Simulation summary

[PET-OMat-S (machine-learned potential)] monoclinic PbCdSn₂Se₄ (No. 12), -1.5% biaxial strain in the (010) plane: strain-induced change in total energy = 2.736 meV/atom, mean in-plane stress σ_∥ (positive = tensile) = -1.080 GPa
[PET-OMat-S (machine-learned potential)] hexagonal-diamond Ge, +2.4% biaxial strain in the (0001) plane: strain-induced change in total energy = 11.35 meV/atom, mean in-plane stress σ_∥ (positive = tensile) = 3.043 GPa
[PBEsol] 4H-SiC (No. 186), -1.5% biaxial strain in the (11-20) plane, other dimensions held: strain-induced change in total energy = 9.549 meV/atom, mean in-plane stress σ_∥ (positive = tensile) = -9.196 GPa
[MACE-MPA-0 (machine-learned potential)] eta-AuSn4 (Ccce), +1.5% uniaxial strain along [100]: strain-induced change in total energy = 0.660 meV/atom, uniaxial tensile stress (negative in compression) = 0.539 GPa
[PET-OMAD-S (machine-learned potential)] Mg3Hf2TiIr3Ga3 (Imm2), +1.2% biaxial strain in the (001) plane: strain-induced change in total energy = 0.950 meV/atom, mean in-plane stress σ_∥ (positive = tensile) = 0.827 GPa
[r2SCAN] CaNiF6 (R-3), +4.5% uniaxial strain along [1-100], other dimensions held: strain-induced change in total energy = 3.509 meV/atom, uniaxial tensile stress (negative in compression) = 1.842 GPa
[r2SCAN] orthorhombic ordered Sn₀.₂₅Si₀.₇₅ (No. 59), -1.5% uniaxial strain along [010]: strain-induced change in total energy = 2.288 meV/atom, uniaxial tensile stress (negative in compression) = -2.101 GPa
[r2SCAN] tetragonal Cs₂MgI₂Cl₂ (No. 139), -2.25% uniaxial strain along [100], other dimensions held: strain-induced change in total energy = 1.912 meV/atom, uniaxial tensile stress (negative in compression) = -0.752 GPa